Simulation summary

compound, space group, system, functional, remark, result
W2MoVTe8, Pmm2, -, MS-B86bl, -, density of states within about 0.4 eV of the Fermi energy 0.368 states/eV per atom; spin polarisation near the Fermi level -14.68 %; maximum site-projected spin moment 1.057 μB
PdPtGe, I-4m2, "cobalt dopant on a platinum site (CoPt), x_Co = 25%", GGA-PBEsol, -, density of states within about 0.4 eV of the Fermi energy 0.373 states/eV per atom
Zr5V2C2N5, P1, "neutral N vacancy (site 5 of 5), 28-atom cell", GGA-PBEsol, "doubtful: the cells may differ in a second way, such as a distortion that only some of them made, so their differences needn't come from the stated change", density of states within about 0.4 eV of the Fermi energy 0.391 states/eV per atom
HgGeTe, P3m1, "gallium dopant on a mercury site (GaHg), x_Ga = 16.7%", MS-PBEl, -, density of states within about 0.4 eV of the Fermi energy 0.331 states/eV per atom
NiCu3, C2/m, "neutral oxygen interstitial (O_i), supercell of 32 atoms", r²SCAN, "doubtful: the average over energy may be far from the value at the Fermi level itself, and can even change the other way", density of states within about 0.4 eV of the Fermi energy 0.468 states/eV per atom
MgHfNi4, F-43m, -, r2SCAN+rVV10, -, density of states within about 0.4 eV of the Fermi energy 0.720 states/eV per atom
La6PAs5, C2/m, -, GGA-PBEsol, -, density of states within about 0.4 eV of the Fermi energy 0.189 states/eV per atom
Ba3Au3Ag2, Cmcm, -, LDA, -, density of states within about 0.4 eV of the Fermi energy 0.452 states/eV per atom
Ac4CoCl5, C2/m, -, r²SCAN, -, density of states within about 0.4 eV of the Fermi energy 0.378 states/eV per atom
Nb4AlC2P, P-6m2, "Ge substituting for Al, 1 in 4", rMS-RPBEl, -, density of states within about 0.4 eV of the Fermi energy 0.378 states/eV per atom
Sr3Co2O4Cl2, I4/mmm, -, GGA-PBEsol, -, density of states within about 0.4 eV of the Fermi energy 0.546 states/eV per atom; spin polarisation near the Fermi level -76.08 %; modulus of rigidity (Hill average) 39.58 GPa; isotropic Young's modulus in the Voigt–Reuss–Hill (VRH) scheme 99.83 GPa; single-crystal elastic constant C11 150.2 GPa; single-crystal elastic constant C12 100.8 GPa
Fe5Co, P-3m1, "zinc dopant on an iron site (ZnFe) (site 2 of 5), x_Zn = 10%", WC, "doubtful: the cells may be in different spin or electronic states, so their differences needn't come from the stated change", density of states within about 0.4 eV of the Fermi energy 1.460 states/eV per atom
Sc3Co2Zn3, P31m, "aluminum dopant on a zinc site (AlZn), 1-in-9 replacement", HSE, doubtful: it relaxed to a cell whose proportions differ from the given one's by over 8%, density of states within about 0.4 eV of the Fermi energy 0.490 states/eV per atom
CoNi3GeSi3, R3, "tin dopant on a germanium site (SnGe), 1-in-4 replacement", r²SCAN, -, density of states within about 0.4 eV of the Fermi energy 0.334 states/eV per atom
orthorhombic PtSi, Pnma, "Sn substituting for Pt, 1 in 16", rMS-RPBEl, -, density of states within about 0.4 eV of the Fermi energy 0.294 states/eV per atom
L12-ordered Au3Cu, -, -, r2SCAN+SOC, -, density of states within about 0.4 eV of the Fermi energy 0.265 states/eV per atom
Pd3AgCu2, P4/mmm, "neutral Cu vacancy, 24-atom cell", rev-vdW-DF2, doubtful, density of states within about 0.4 eV of the Fermi energy 1.211 states/eV per atom
Hf2S, P6_3/mmc, "cadmium dopant on a hafnium site (CdHf), 1-in-16 replacement", r²SCAN, -, density of states within about 0.4 eV of the Fermi energy 0.309 states/eV per atom
Ag2Cu, P3m1, "gold dopant on a silver site (AuAg) (site 6 of 6), 1-in-24 replacement", r²SCAN, -, density of states within about 0.4 eV of the Fermi energy 0.262 states/eV per atom
ScNi3B2, Imma, "neutral Ni vacancy (4-fold site), 36-atom cell", r²SCAN, -, density of states within about 0.4 eV of the Fermi energy 0.478 states/eV per atom
NbW3CN3, P-6m2, "Sb substituting for W, 1 in 9", LDA, -, density of states within about 0.4 eV of the Fermi energy 0.356 states/eV per atom
Cu3Zn, C2/m, "neutral Cu-on-Zn antisite, 32-atom cell", GGA-PBEsol, -, density of states within about 0.4 eV of the Fermi energy 0.274 states/eV per atom
ScCu4P2, P4_2/mnm, "neutral phosphorus-on-copper antisite defect (PCu), supercell of 28 atoms", r²SCAN, -, density of states within about 0.4 eV of the Fermi energy 0.241 states/eV per atom
MgPtPdAu, Pmmm, "Pb substituting for Mg, 1 in 8", r²SCAN, -, density of states within about 0.4 eV of the Fermi energy 0.462 states/eV per atom
YSc2Pd4In, R-3m, "Gd substituting for Y, 1 in 4", PBEsol+SOC, -, density of states within about 0.4 eV of the Fermi energy 0.599 states/eV per atom; net spin magnetic moment per cell 7.197 μB; maximum site-projected spin moment 6.780 μB; magnitude of the largest atomic orbital magnetic moment 0.036 μB
HfTaSe, P4/nmm, "neutral Hf vacancy, 24-atom cell", HSE06+D3(BJ), -, density of states within about 0.4 eV of the Fermi energy 0.430 states/eV per atom
Ca2Ir3Rh, R-3m, -, r²SCAN, -, density of states within about 0.4 eV of the Fermi energy 0.871 states/eV per atom
HfZr12Al3, P4/mmm, "neutral vacancy on the aluminum sublattice (VAl) (site 2 of 2), supercell of 32 atoms", HSE, -, density of states within about 0.4 eV of the Fermi energy 0.836 states/eV per atom
MgPd2Ag, P4/mmm, -, HSE, -, density of states within about 0.4 eV of the Fermi energy 0.225 states/eV per atom
Ta3Cr8Ga, P3m1, "neutral vacancy on the chromium sublattice (VCr) (site 1 of 4), supercell of 36 atoms", HSE, -, density of states within about 0.4 eV of the Fermi energy 0.503 states/eV per atom
PtAu7, Fm-3m, -, HSE12s, -, density of states within about 0.4 eV of the Fermi energy 0.207 states/eV per atom
Zr2FeNi9, P4/mmm, -, r²SCAN, -, density of states within about 0.4 eV of the Fermi energy 0.351 states/eV per atom; spin polarisation near the Fermi level -47.27 %; maximum site-projected spin moment 3.351 μB